DFT results

Formula & Space group & System & Functional & Remark & Result \\
\hline
Hf2FeIr2CuGa2 & P-4m2 & neutral Fe vacancy, 32-atom cell & r2SCAN & - & density of electronic states g(E) within roughly 0.4 eV on either side of the Fermi level 0.474 states/eV per atom; DOS spin polarization near EF -2.11 %; total magnetic moment per cell 3.596 μ_B; maximum local spin moment 2.214 μ_B \\
SrCa8Sb6 & R-3 & neutral Ar interstitial, 30-atom cell & HSE06 & - & calculated largest gap near EF 1.542 eV; calculated highest occupied to lowest unoccupied eigenvalue gap 1.542 eV \\
tetragonal magnesium silver indium sulfide (Mg₂AgInS₄) & I4̄2m & Sb on the Mg site (Sb_{Mg}), 1/10 substitution & r2SCAN & doubtful: the moment doesn't fit the electron count, so bands are partly filled on this k-mesh & total magnetic moment per cell 0.750 μ_B; maximum local spin moment 0.225 μ_B \\
monoclinic Rb₂In₂As₂O (010) & C2/m & 4.3 Å thick film & PBEsol & - & conduction band minimum below the vacuum level 2.07 eV \\
triclinic indium gallium aluminum antimonide (In₃Ga₃AlSb₇) & P1 & neutral native In interstitial (Inᵢ), 28-atom host supercell, chemical potentials taken from the elemental phases & PBEsol & doubtful: it includes the strain energy of another functional's geometry & formation enthalpy 1.46 eV \\
rhombohedral lithium zinc nitride (Li₄ZnN₂) & R3̄m & (112̄0) facet, 7.2 Å thick film & LDA & - & ionization potential (IP) 4.09 eV \\
monoclinic Sr-Ru-Ga compound SrRu₂Ga₅ & C2/m & - & r2SCAN & - & density of electronic states g(E) within roughly 0.4 eV on either side of the Fermi level 0.507 states/eV per atom \\
hexagonal scandium tin nitride (Sc₂SnN) & P6₃/mmc & neutral native N interstitial (Nᵢ), 32-atom host supercell & v2-sregTM & - & density of electronic states g(E) within roughly 0.4 eV on either side of the Fermi level 0.346 states/eV per atom \\
tetragonal Mo₅B₂P & I4/mcm & Ta on the Mo site (Ta_{Mo}) (site 3 of 3), 10% Ta doping & r2SCAN & - & density of electronic states g(E) within roughly 0.4 eV on either side of the Fermi level 0.590 states/eV per atom \\
cubic V-Rh-Cu compound V₆RhCu & Pm3̄ & - & BEEF-vdW & - & density of electronic states g(E) within roughly 0.4 eV on either side of the Fermi level 1.107 states/eV per atom \\
hexagonal Ba-In-Ga compound Ba₃In₃Ga₂ & P6₃/mmc & - & MS1 & - & density of electronic states g(E) within roughly 0.4 eV on either side of the Fermi level 0.500 states/eV per atom \\
cubic nickel zinc nitride (Ni₆Zn₂N) & Fm3̄m & (111) facet, 16.6 Å thick film & BEEF-vdW & - & work function 5.36 eV \\
tetragonal Ta-Nb-Mo compound Ta₂NbMo₃ (110) & P4/mmm & 4.5 Å thick film & PBEsol & - & surface energy per unit area 2.95 J m⁻² \\
rhombohedral CuAlSe₂ (copper aluminum selenide) & R3m & - & PBEsol & - & density of electronic states g(E) within roughly 0.4 eV on either side of the Fermi level 0.117 states/eV per atom \\
tetragonal tantalum sulfide (Ta₃S₂) & I4/mmm & neutral O in an interstitial position (Oᵢ), 25-atom host supercell & rVV10 & - & density of electronic states g(E) within roughly 0.4 eV on either side of the Fermi level 0.593 states/eV per atom \\
PbCd2Se3 & C2/c & (010) surface, 6.2 Å film & HSE12 & - & calculated bandgap 1.27 eV \\